Simulation summary

1. Ti3SiC2 (space group P63/mmc), V_Si–H complex, H next to 3 Ti: DFT-r2SCAN minimum H-Ti distance 1.95 Å, off-center displacement of H from the vacancy at the nearest ideal Si site 1.17 Å